Computed values

[r²SCAN] trigonal Co1 Fe1 Si1 [P3̄m1]: current spin polarization P (majority minus minority) = 100 %, smallest principal plasma frequency = 3.75 eV, free-carrier plasma frequency along the direction where it is highest = 5.13 eV, ρλ product = 15.0 10⁻¹⁶ Ω m², best-axis ρλ product = 13.0 10⁻¹⁶ Ω m², ρλ figure of merit along the least favorable axis = 21.8 10⁻¹⁶ Ω m²
[r²SCAN] triclinic O48 Os1 Pb16 Ti3 Zr12 [P1] (remark: with spin-orbit coupling): energy relative to competing phases = 53 meV per atom
[a search for surface states (r2SCAN)] half-Heusler titanium nickel stannide, face: (1 1 0): theoretical total in-gap energy width of surface states = 0.37 eV, theoretical intrusion of filled surface bands into the bulk gap = 0.21 eV, theoretical energy depth to which empty surface states extend into the bandgap = 0.16 eV
[r²SCAN] tetragonal C1 Cr2 Ge2 Th1 [P4/mmm]: maximum magnetic moment on an individual atom = 1.77 μ_B, saturation magnetization = 0.00 T, spin polarization ratio at the Fermi energy (absolute value) = 0.00 %, energy gain of the FM state over the most stable alternative spin configuration = -8 meV per magnetic atom
[r²SCAN] monoclinic Ti3 W1 (101̄) [P2₁/m]: WF = 3.63 eV
[r²SCAN] orthorhombic Mn2 Nd1 [Ama2]: ΔHf = 0.00 eV per atom
[r²SCAN] rhombohedral B2 Hg1 O6 Ti1 [R3̄]: average volume per atom = 10.4 Å³/atom
[r2SCAN+rVV10] tetragonal Co1 Si1 Sr1 [P4/nmm]: incompressibility = 44 GPa